Computed values

At the r²SCAN+rVV10 level, rhombohedral RbTiTe2 (R-3m, #166) shows an enthalpy of formation of -1.02 eV atom⁻¹.

According to r²SCAN, triclinic Cs5GeO3(NH)(NH2) (P1, #1) has an enthalpy of formation of -1.00 eV atom⁻¹.

According to r²SCAN, cubic Ir4Si3 (Ia-3d, #230) has an enthalpy of formation of -0.57 eV atom⁻¹.

At the r²SCAN level, orthorhombic Ba2RuO6 (Amm2, #38) shows an enthalpy of formation of -1.88 eV atom⁻¹.

At the r²SCAN+rVV10 level, GaNbMoO7 (P-1) shows an enthalpy of formation of -2.39 eV atom⁻¹.

According to r²SCAN+U, monoclinic BaCo2GeO6 (P21, #4) has an enthalpy of formation of -1.75 eV atom⁻¹.

At the r²SCAN level, tetragonal MoCu3 (P4/mmm, #123) shows an enthalpy of formation of 0.13 eV atom⁻¹.

At the r²SCAN+rVV10 level, monoclinic YBi2SbTe6 (C2/m, #12) shows an enthalpy of formation of -0.58 eV atom⁻¹.

At the r²SCAN+U level, Ba2NiPdO5 (C2/m) shows an enthalpy of formation of -1.86 eV atom⁻¹.

According to r²SCAN+rVV10, monoclinic NbSe3 (P21/m, #11) (spin-paired calculation) has an enthalpy of formation of -0.80 eV atom⁻¹.

According to r²SCAN+rVV10, triclinic BiInWSe5 (P1, #1) has an enthalpy of formation of -0.49 eV atom⁻¹.

According to r²SCAN, Cu3InO6 (Ia-3) has an enthalpy of formation of -0.78 eV atom⁻¹.

At the r²SCAN level, Sr5C2Te (Cm) shows an enthalpy of formation of -0.54 eV atom⁻¹.

According to r²SCAN+rVV10, ScAlP2 (P3m1) has an enthalpy of formation of -1.16 eV atom⁻¹.

At the r²SCAN level, triclinic Bi2MnFeO6 (P1, #1) shows an enthalpy of formation of -1.56 eV atom⁻¹.

At the r²SCAN level, rhombohedral Sr2Mg3S5 (R-3m, #166) shows an enthalpy of formation of -1.91 eV atom⁻¹.

At the r²SCAN+rVV10 level, LiMg2AlTe4 (I-42m) shows an enthalpy of formation of -0.92 eV atom⁻¹.

At the r²SCAN level, monoclinic CaRu2Se5 (Pc, #7) shows an enthalpy of formation of -0.76 eV atom⁻¹.

According to r²SCAN, rhombohedral Ba2Ag2WTe5 (R-3m, #166) has an enthalpy of formation of -0.66 eV atom⁻¹.

At the r²SCAN level, rhombohedral Ti3Ru4Sb2 (R3m, #160) shows an enthalpy of formation of -0.68 eV atom⁻¹.

As measured, MnS2 (Pa-3) has a formation enthalpy of -0.7735 eV/atom (298 K). At the r²SCAN+rVV10 level, trigonal MnS2 (P-3m1, #164) shows an enthalpy of formation of -0.80 eV atom⁻¹.

According to r²SCAN+rVV10, Al2ZrS5 (Cmcm) has an enthalpy of formation of -1.39 eV atom⁻¹.

According to r²SCAN, MgPo (Fm-3m) has an enthalpy of formation of -0.71 eV atom⁻¹.

At the r²SCAN+rVV10 level, trigonal B8O3S6 (P321, #150) shows an enthalpy of formation of -1.08 eV atom⁻¹.

At the r²SCAN level, orthorhombic Ca9La3Ni3Ti5TaN18 (Fmm2, #42) shows an enthalpy of formation of -1.36 eV atom⁻¹.

In experiments on KrF2 (solid), the formation enthalpy is 20 kJ/mol (298 K). At the r²SCAN level, β-KrF2 (P42/mnm, #136) shows an enthalpy of formation of -0.07 eV atom⁻¹.

At the r²SCAN+rVV10 level, monoclinic FeTiAsSe2 (P21/m, #11) shows an enthalpy of formation of -0.77 eV atom⁻¹.

At the r²SCAN+rVV10 level, Hf3O5(O2) (Immm) shows an enthalpy of formation of -3.15 eV atom⁻¹.

According to r²SCAN, monoclinic NiZn2Al (Pm, #6) has an enthalpy of formation of -0.31 eV atom⁻¹.

At the r²SCAN+U level, LiFeAsO4 (Pc) shows an enthalpy of formation of -1.75 eV atom⁻¹.

According to r²SCAN, monoclinic Sc2Si (P2/c, #13) has an enthalpy of formation of -0.69 eV atom⁻¹.

According to r²SCAN, tetragonal Cu3ZnO4 (P42/mmc, #131) has an enthalpy of formation of -0.95 eV atom⁻¹.